Simulation summary

| Crystal | System | Theory | Remark | Result |
|---|---|---|---|---|
| NO-covered Mo(110) | surface cell area 1.12 nm² | optB88-vdW//rev-vdW-DF2 | lies above a mixture of thinner and denser layers in rev-vdW-DF2 | adsorption energy per adsorbate averaged over the adlayer, 16.0 per square nanometre, negative if bound -2.29 eV |
| PF3-covered Rh(211) | surface cell area 1.07 nm² | r²SCAN+rVV10//rev-vdW-DF2 | the slab's lower magnetic state isn't used | adsorption energy per adsorbate averaged over the adlayer, 6.6 per square nanometre, negative if bound -1.89 eV |
| NO-covered Ru(10-15) | surface cell area 1.35 nm² | rev-vdW-DF2 | - | adsorption energy per adsorbate averaged over the adlayer, 11.8 per square nanometre, negative if bound -2.66 eV; adsorption energy per adsorbate averaged over the adlayer, 13.3 per square nanometre, negative if bound -2.50 eV; adsorption energy per adsorbate averaged over the adlayer, 14.8 per square nanometre, negative if bound -2.36 eV; adsorption energy per adsorbate averaged over the adlayer, 17.7 per square nanometre, negative if bound -1.95 eV |